MgSc2ZrO (space group P2/m), point defect Se_O, 1 out of 6 by HSE06 → density of states within about 0.4 eV of the Fermi level 0.513 states/eV per atom
ScZr2N3, (10-10)-oriented film, ~11 Å slab cut parallel to {211} of the cubic parent structure, with C occupying the outermost N sites by PBEsol → density of states within about 0.2 eV of the Fermi level 0.494 states/eV per atom